Calculated properties

PBEsol run on a single Ti adatom at an A step (with a square microfacet) of Al(111) (remark: the adatom is metastable, as it's lower once it enters or rearranges the surface) finished: energy at the step's foot relative to the terrace = -1.253 eV
RPBE//r2SCAN+rVV10 run on H-Ge(110) surface with each top Ge atom singly terminated, etch step (*Ge)(*GeH)2GeH + I(g) → (*Ge)(*GeH)2Ge• + HI(g) (I• taking H), 1.36 nm² surface cell (remark: not checked against measurements; without the halogen atom's spin-orbit coupling) finished: adsorption energy before reaction (negative if bound) = -0.44 eV, reaction energy (from the separated reactants to the separated products) = -0.39 eV
HSE06 run on monoclinic ZrO2 (space group P21/c), C on O's site next to Mg on Zr's site, charge +1, spin 1/2, on the O site with 3 Zr at a mean 2.09 Å, about C1 symmetry, nucleus: O with 1 C at 1.40 Å and 2 Zr at 2.12 to 2.17 Å, 1.4 Å from the atom with the most spin (remark: this charge is never the stable one) finished: net p spin on the atom (in its PAW sphere) = 0.055 electrons
r2SCAN+rVV10 run on low-cristobalite SiO₂ (101) facet terminated by single silanols at 4.9/nm², surface O atom (bonded to Si, and to Hf of the adsorbate; 0.3 Å below the adsorbate-free surface's top heavy atom) beside the adsorbed product of the step O-HfCl3* + AcOH → O-HfCl2(OAc)* + HCl (earlier: HfCl4 binds at O-H and loses Cl as HCl), coverage = 0.61/nm2 (remark: the product may have lower forms) finished: bond length O-Si = 1.62 Å, bond length O-Hf (to the adsorbate) = 1.94 Å
HSE06 ΔSCF on r2SCAN+rVV10 geometries run on clean (110) surface of In₀.₅Ga₀.₅As, surface As atom (bonded to 2 Ga and In, and to O of the adsorbate; 0.5 Å below the adsorbate-free surface's top heavy atom) beside reacted H2O2 (split into OH (on As) and OH (on Ga)), coverage = 0.69/nm2 (remark: its lab check passed, but had no case like this; the alloy is an ordered stand-in; other products may be lower) finished: core-level As 3d5/2 binding-energy shift (relative to the substrate's own line) = 1.23 eV
HSE06 run on α-gallium nitride, defect pair of the Ga vacancy and Ca incorporated on the Ga sublattice, M_tot = 1 μ_B at q = -1, M_tot = 2 μ_B at q = -2, metastable state at q = -2 (remark: one charge is never the lowest (negative U); the pair isn't bound at some charges) finished: transition level above valence band (-1/-2) = 3.09 eV, transition level below conduction band (-1/-2) = 0.12 eV
r2SCAN+rVV10 run on Mo(110) with no preadsorbed species, band of the C-C stretch of CH2 bonded to C and Ru (mixed with the C-C stretch of CH3 bonded to C; one mode per cell) at the reacting site after the step Ru(dmbd)(CO)3 → Ru(dmbd)(CO)2* + CO* (dmbd = 2,3-dimethylbutadiene), cell area 1.1 nm² (remark: not checked against measurements; the product may have lower forms) finished: infrared intensity (per cell, field normal to the surface) = 0.2 km/mol
r2SCAN+rVV10 run on SiMe3Cl adsorbed on hydroxylated MgO(111), with 13.1 bridging OH per nm², adsorbed as the whole molecule, 1.09 per square nanometre finished: shortest nonbonded distance from adsorbate Cl to surface H = 2.76 Å, largest change in Si-Cl bond length on adsorption = 0.017 Å
HISS run on O vacancy with added NH near the interface of SiO2 on Si(001) (model 2), 0.2 angstroms inside the SiO₂ (amorphous) from interface 1 (remark: one site in one model; one charge is only metastable; the passivant doesn't stay bonded at the defect; the same calculation in HSE06 missed its lab check) finished: transition level above valence band of Si (0/-1) = 3.31 eV, transition level above valence band of Si (0/-2) = 2.42 eV, transition level above valence band of Si (-1/-2) = 1.53 eV
r2SCAN+rVV10 run on adsorbate-free Si(100) with buckled Si-Si dimers in a p(2×2) arrangement, surface Si atom (bonded to 3 Si, and to O of the adsorbate; 0.4 Å below the adsorbate-free surface's top heavy atom; one of 2 alike) beside intact adsorbed MoO2Cl2, coverage = 0.85/nm2 (remark: at best metastable, as a reacted form is lower) finished: shortest bond length Si-Si = 2.34 Å, longest bond length Si-Si = 2.50 Å, bond length Si-O (to the adsorbate) = 1.74 Å
HSE06 run on an O vacancy with added H near the interface of amorphous HfO2 on amorphous SiO2, 1.5 Å into the amorphous SiO2 from interface 1 (remark: one site in one model; shallow levels aren't counted; the passivant doesn't stay bonded at the defect; the defect moves or rebonds away from this site; includes a wider rearrangement of the stack; its depth differs with its charge) finished: stable charge with the Fermi level at the VBM of amorphous HfO2 = 3 e, stable charge with the Fermi level at the CBM of amorphous HfO2 = -1 e
HSE06 ΔSCF on r2SCAN geometries run on amorphous In-Ga-Zn oxide (In:Ga:Zn = 1:4:1), Ga atom (neighbours O at 1.84, 1.86 and 1.95 Å; H at 1.56 Å; nearest metal Zn at 2.81 Å; 1.56 Å from the defect) at an O vacancy holding two H (charge 0; as two H on metals; the missing O was bonded to 1 In, 1 Ga and 1 Zn; nearest metals Ga at 1.7 Å, Zn at 2.1 Å, In at 2.3 Å, Ga at 3.3 Å and Ga at 3.7 Å) (remark: not checked against measurements; a learned potential made the glass) finished: core-level Ga 2p binding-energy shift (relative to its element's mean in the defect-free film) = 0.12 eV
HSE06 on r2SCAN geometries run on a-In–Ga–Zn–O with cation ratio In:Ga:Zn = 2:1:2, O atom (bonded to 3 In and 1 Ga; 2.49 Å from the defect) at an O vacancy (charge 0; the missing O was bonded to 2 In and 1 Ga; nearest metals In at 1.5 Å, In at 2.0 Å, Ga at 2.1 Å, Ga at 3.2 Å and Zn at 3.4 Å) (remark: such values missed their lab check; a learned potential made the glass) finished: quadrupole coupling C_Q of ¹⁷O = -2.70 MHz
LAK on r2SCAN geometries run on a-In–Ga–Zn–O with cation ratio In:Ga:Zn = 5:1:6, O atom (bonded to 2 In, 1 Ga and 1 Zn; 3.37 Å from the defect) at an O vacancy with one H 2.6 Å away (charge -1; as H on metal; the missing O was bonded to 2 In and 2 Zn; the metals nearest to the vacant site are In at 1.6 Å, In at 1.9 Å, Zn at 2.6 Å, Zn at 2.7 Å and Zn at 2.9 Å) (remark: such values missed their lab check; a learned potential made the glass; it may ionize in a larger cell; metals trap two of the electrons, and in HSE06 such forms are almost never as stable as charge +1) finished: quadrupole coupling C_Q of ¹⁷O = 3.45 MHz
r2SCAN ΔSCF on r2SCAN+rVV10 geometries run on chlorinated α-Al₂O₃(0001), with 5.1 terminal Cl and 5.1 bridging OH per nm², Zr atom (in C6H18N3Zr; bonded to 3 N, and to O and Cl of the surface) of the adsorbed product of the step O-H* + Zr(NMe2)4 → O-Zr(NMe2)3* + HNMe2, coverage = 0.73/nm2 (remark: not checked against measurements; the product may have lower forms; less sure for a transition metal in a compound) finished: core-level Zr 3d5/2 binding-energy shift (relative to Zr bonded to 4 N in gaseous Zr(NMe2)4) = 3.36 eV, initial-state part of the Zr 3d5/2 shift (relative to Zr bonded to 4 N in gaseous Zr(NMe2)4) = 4.16 eV, final-state (screening) part of the Zr 3d5/2 shift (relative to Zr bonded to 4 N in gaseous Zr(NMe2)4) = -0.80 eV
r2SCAN run on niobium disilicide (space group P6₂22, No. 180), one C atom captured by the Nb monovacancy, C with 4 Si neighbors, incl. vacancy formation, μ_C from diamond, μ_Nb from pure Nb (remark: not checked against measurements) finished: solution energy (without zero-point energy) = 5.69 eV